Computed values

formula & symmetry & theory & result \\
\hline
Cr3SiB4 & Pmmm & r²SCAN & shear modulus 173 GPa; Young's modulus 429 GPa; Poisson ratio 0.24; density 5.65 g/cm³; hydrostatic bulk modulus 272 GPa; universal anisotropy index 0.22 \\
SrNdAuTe3 & Cmcm & r2SCAN+rVV10 & distance to the next valence band 0.00 eV \\
tetragonal SrNbRuAs$_2$ & I$\bar{4}$m2, No. 119 & r²SCAN & unscreened plasma energy of free electrons 2.67 eV; least unscreened plasma energy over polarisations 1.05 eV; lowest plasmon 16.56 eV; sunlight absorbed by an opaque piece 54 %; daylight through a 10 nm film 34 %; width of hyperbolic range 0.00 eV \\
tetragonal Sr$_4$SnBi & P4/mmm, No. 123 & r²SCAN & site moments (Sr) 0.04 μB \\
tetragonal Hf$_2$TiRh & P4/mmm, No. 123 & r²SCAN & volume 18.4 Å³/atom \\
monoclinic ErMoO$_4$Cl & C2/m, No. 12 & r²SCAN & hole mass (along c) 0.55 m_e \\
monoclinic C$_{10}$H$_{12}$N$_2$O$_{10}$S$_2$Zn & P2$_1$/c, No. 14 & r2SCAN+rVV10 & mean Bader basin volume (N) 14.9 Å³; mean Bader basin volume (H) 3.8 Å³; mean Bader basin volume (Zn) 8.7 Å³; mean Bader basin volume (C) 9.6 Å³; mean Bader basin volume (O) 16.5 Å³; mean Bader basin volume (S) 5.0 Å³ \\
triclinic NbSeSCl$_2$ & P$\bar{1}$, No. 2 & r2SCAN+rVV10 shifted to the HSE06 gap & refractive index at 589 nm (at 26° from c) 2.54; refractive index at 589 nm (at 44° from a) 2.61; refractive index at 589 nm (at 25° from b) 2.79 \\
Cs2RbSr2Br7 & I4/mmm & HSE06 & calculated band gap 5.28 eV \\
monoclinic BaSi$_7$N$_{10}$ & Pc, No. 7 & r²SCAN & mean Bader basin volume (Ba) 25.9 Å³; mean Bader basin volume (Si) 3.2 Å³; mean Bader basin volume (N) 16.5 Å³ \\
monoclinic La2ScCrSe6 & P21/c, No. 14 & r²SCAN & mean spins with what they induce (Cr) 3 μB \\
trigonal Y$_9$Al$_3$O$_2$ & P$\bar{3}$m1, No. 164 & r²SCAN & magnetisation 0.10 T; spin polarisation at Fermi level 15 % \\
Ba2Au5Zn5 & Pmmm & r²SCAN & electrons per atom (filled shells, Ba 5p) 6.0; band centre from the Fermi level (filled shells, Ba 5p) -13.73 eV; electrons per atom (filled shells, Au 5d) 9.8; band centre from the Fermi level (filled shells, Au 5d) -4.78 eV; electrons per atom (filled shells, Zn 3d) 10; band centre from the Fermi level (filled shells, Zn 3d) -7.59 eV \\
rhombohedral Hf$_2$Co$_{17}$ & R$\bar{3}$m, No. 166 & r²SCAN & sizes of spin moments (with spin-orbit coupling, Hf) 0.40 μB; sizes of spin moments (with spin-orbit coupling, Co) 1.84 μB; net spin moment (with spin-orbit coupling) 27.63 μB per formula unit \\
cubic Cs$_2$NaNpBr$_6$ & Fm$\bar{3}$m, No. 225 & r2SCAN+rVV10 shifted to the HSE06 gap & refractive index at long wavelengths 1.71; electronic permittivity 2.92; refractive index at 589 nm 1.74; Abbe number 37; onset of direct absorption at 1 per μm 4.66 eV; calculated onset above band gap 0.92 eV \\
monoclinic BiSe$_2$ (bismuth diselenide) & C2/m, No. 12 & r2SCAN+rVV10 & electron mass (along b) 0.24 m_e; electron mass (along a) 0.26 m_e; electron mass (normal to the ab plane) 0.54 m_e \\